First-principles data

When GaSc₃AlN₅ (Cm) is calculated with vdW-DF, the hole conductivity effective mass (directional harmonic mean) is 0.476 m0.